{"formula": "θ-alumina", "sg": "C2/m", "case": "(001) biaxial strain, ε = +3%", "xc": "rigid-ion Morse (force field)", "energy relative to the unstrained cell [meV/atom]": 18.27, "mean in-plane stress, positive in tension [GPa]": 11.03}
{"formula": "MoSi2-type Au2Al", "case": "-3% strain along the [001] axis, no transverse cell relaxation", "xc": "EAM (force field)", "energy relative to the unstrained cell [meV/atom]": 7.008, "uniaxial stress, positive in tension [GPa]": -4.652}
{"formula": "SnGeSb4Te8", "case": "freestanding sheet, -0.8% in-plane uniaxial strain perpendicular to the shortest lattice vector", "xc": "GGA-PBE", "energy relative to the unstrained cell [meV/atom]": 0.362, "uniaxial stress, positive in tension [N/m]": -0.604}
{"formula": "Ge2Si3", "sg": "C2/m", "case": "+2% biaxial strain in the (001) plane, other dimensions held", "xc": "Tersoff (force field)", "energy relative to the unstrained cell [meV/atom]": 10.67, "mean in-plane stress, positive in tension [GPa]": 3.889}
{"formula": "trigonal Zn4S2SeTe", "sg": "P3m1", "case": "under uniaxial strain of +3% in the [0001] direction", "xc": "PET-OMat-S (machine-learned potential)", "energy relative to the unstrained cell [meV/atom]": 6.137, "uniaxial stress, positive in tension [GPa]": 2.835}
{"formula": "CuInO2", "sg": "P3m1", "case": "-2.25% biaxial strain in the (0001) plane", "xc": "MACE-MPA-0 (machine-learned potential)", "energy relative to the unstrained cell [meV/atom]": 9.213, "mean in-plane stress, positive in tension [GPa]": -4.608}
{"formula": "rhombohedral nickel oxide", "sg": "R-3m", "case": "(11-20) biaxial strain, ε = -1.2%", "xc": "MACE-MPA-0 (machine-learned potential)", "energy relative to the unstrained cell [meV/atom]": 3.370, "mean in-plane stress, positive in tension [GPa]": -4.660}
{"formula": "GaS", "case": "sheet, -1.5% biaxial strain in its plane", "xc": "rev-vdW-DF2", "energy relative to the unstrained cell [meV/atom]": 4.067, "mean in-plane stress, positive in tension [N/m]": -1.619}
{"formula": "monoclinic Pb3Sn2TiO9", "sg": "Pm", "case": "(001) plane strained biaxially by +1.6%, remaining dimensions unchanged", "xc": "GGA-PBEsol", "energy relative to the unstrained cell [meV/atom]": 5.195, "mean in-plane stress, positive in tension [GPa]": 4.146}
{"formula": "413 MAX phase Ti4AlN3", "case": "(0001) biaxial strain, ε = -1%", "xc": "PET-MAD-S 1.6 (machine-learned potential)", "energy relative to the unstrained cell [meV/atom]": 2.789, "mean in-plane stress, positive in tension [GPa]": -4.018}
{"formula": "trigonal PdNiIn3", "sg": "P3m1", "case": "under uniaxial strain of -0.75% in the [11-20] direction", "xc": "MACE-MPA-0 (machine-learned potential)", "energy relative to the unstrained cell [meV/atom]": 0.320, "uniaxial stress, positive in tension [GPa]": -0.702}
{"formula": "rhombohedral lithium nitrate", "sg": "R-3c", "case": "+2.25% strain along the [11-20] axis, no transverse cell relaxation", "xc": "GGA-PBEsol", "energy relative to the unstrained cell [meV/atom]": 0.877, "uniaxial stress, positive in tension [GPa]": 2.089}
{"formula": "hexagonal CsRbMg2Cl6", "sg": "P-6m2", "case": "(0001) plane strained biaxially by -3%, remaining dimensions unchanged", "xc": "MACE-MPA-0 (machine-learned potential)", "energy relative to the unstrained cell [meV/atom]": 6.076, "mean in-plane stress, positive in tension [GPa]": -1.276}
{"formula": "orthorhombic Ge3Si7", "sg": "Imm2", "case": "(001) biaxial strain, ε = +1.5%", "xc": "Tersoff (force field)", "energy relative to the unstrained cell [meV/atom]": 4.208, "mean in-plane stress, positive in tension [GPa]": 2.135}
{"formula": "monoclinic Bi3SbTe6", "sg": "Pm", "case": "under uniaxial strain of +2.4% in the [100] direction", "xc": "r²SCAN+D3(BJ)", "energy relative to the unstrained cell [meV/atom]": 3.137, "uniaxial stress, positive in tension [GPa]": 1.226}
{"formula": "cubic CdZnIn4O8", "sg": "F-43m", "case": "(110) plane strained biaxially by +2%, remaining dimensions unchanged", "xc": "GGA-PBEsol", "energy relative to the unstrained cell [meV/atom]": 9.127, "mean in-plane stress, positive in tension [GPa]": 6.005}